Relaxed structures from a DFT study of the aqueous equilibrium [Pd(NO3)(H2O)3]⁺ + NO3⁻ ⇌ [Pd(NO3)2(H2O)2] + H2O; ligand, in any protonation state: nitrate

They can include metastable forms and fragments. Learned potentials proposed many of the starting structures.

A dissolved species (4 H, 2 N, 8 O and 1 Pd atoms, singlet), relaxed in B3LYP-D4 in a continuum of water:
15
pbc="F F F"
Pd -0.092 0.053 0.187
O 0.307 2.008 -0.186
N 1.444 2.626 -0.068
O 2.433 2.038 0.384
O 1.467 3.797 -0.421
O -0.505 -1.893 0.59
N -1.428 -2.635 0.054
O -2.241 -2.147 -0.74
O -1.44 -3.812 0.383
O 1.643 -0.35 1.187
O -1.878 0.478 -0.714
H 2.227 0.427 0.998
H 2.092 -1.14 0.833
H -2.266 -0.405 -0.931
H -1.762 0.956 -1.556

A dissolved species (4 H, 2 N, 8 O and 1 Pd atoms, singlet), relaxed in B3LYP-D4 in a continuum of water:
15
pbc="F F F"
Pd -0.028 0.19 -0.167
O -1.417 1.053 1.033
N -1.219 1.655 2.168
O -0.07 1.838 2.586
O -2.216 2.021 2.772
O 1.352 -0.625 -1.41
N 1.231 -1.714 -2.109
O 2.226 -2.087 -2.714
O 0.152 -2.316 -2.145
O 1.585 1.167 0.624
O -1.648 -0.708 -1.036
H 1.271 1.505 1.499
H -1.274 -1.482 -1.523
H -2.274 -1.06 -0.377
H 2.328 0.562 0.8

A dissolved species (4 H, 2 N, 8 O and 1 Pd atoms, singlet), relaxed in B3LYP-D4 in a continuum of water:
15
pbc="F F F"
Pd 0.096 -0.091 0.168
O -1.602 -0.256 -0.942
N -2.69 -0.899 -0.649
O -3.594 -0.848 -1.471
O -2.783 -1.524 0.416
O 0.542 1.159 -1.374
N 1.627 1.846 -1.561
O 2.562 1.777 -0.751
O 1.665 2.546 -2.562
O -0.493 -1.31 1.696
O 1.875 0.093 1.151
H 0.066 -2.106 1.76
H -1.401 -1.61 1.437
H 2.373 0.773 0.631
H 1.757 0.449 2.051

A dissolved species (4 H, 2 N, 8 O and 1 Pd atoms, singlet), relaxed in B3LYP-D4 in a continuum of water:
15
pbc="F F F"
Pd 0 0.002 0.005
O 0.405 -1.983 0.079
N 1.581 -2.529 0.18
O 2.598 -1.83 0.124
O 1.608 -3.743 0.324
O -0.405 1.987 -0.067
N -1.582 2.528 -0.188
O -2.596 1.825 -0.149
O -1.611 3.742 -0.334
O -1.795 -0.531 0.837
O 1.794 0.536 -0.828
H -2.429 0.168 0.55
H -2.13 -1.381 0.497
H 2.135 1.379 -0.478
H 2.426 -0.17 -0.552

A dissolved species with 12 outer waters (28 H, 2 N, 20 O and 1 Pd atoms, singlet), relaxed in B3LYP-D4 in a continuum of water:
51
pbc="F F F"
Pd -0.673 -0.578 -0.01
O -0.236 -2.404 -0.764
N -1.149 -3.034 -1.44
O -2.237 -2.505 -1.638
O -0.85 -4.16 -1.846
O -0.875 1.278 0.786
N -2.076 1.736 0.991
O -3.047 1.046 0.712
O -2.155 2.87 1.469
O -0.718 -1.435 1.838
O -0.533 0.315 -1.83
H -1.145 -0.864 2.55
H -1.153 -2.35 1.846
H 0.359 0.809 -1.83
H -0.472 -0.331 -2.602
O 2.276 0.11 -4.068
H 2.415 0.676 -4.842
H 2.146 0.731 -3.313
O -0.047 -5.527 0.577
H 0.87 -5.371 0.852
H -0.096 -5.18 -0.334
O 0.531 3.991 -1.412
H 0.484 4.173 -0.445
H -0.365 3.651 -1.643
O -1.598 0.195 3.703
H -1.636 -0.202 4.587
H -0.786 0.76 3.701
O 1.719 1.585 -1.786
H 1.398 2.513 -1.627
H 2.197 1.296 -0.968
O 0.26 4.431 1.337
H 0.955 3.992 1.851
H -0.535 3.877 1.477
O -1.801 -3.803 1.791
H -2.031 -4.15 2.666
H -1.156 -4.452 1.409
O -1.912 2.763 -2.008
H -1.564 1.845 -2.029
H -2.263 2.92 -2.897
O 1.939 -0.794 2.42
H 1.077 -1.234 2.254
H 2.474 -1.42 2.93
O 3.079 0.741 0.418
H 2.667 0.146 1.087
H 3.886 0.285 0.138
O 0.726 1.609 3.199
H 0.349 1.779 2.317
H 1.281 0.812 3.053
O -0.088 -1.252 -3.885
H -0.662 -1.082 -4.647
H 0.771 -0.803 -4.095
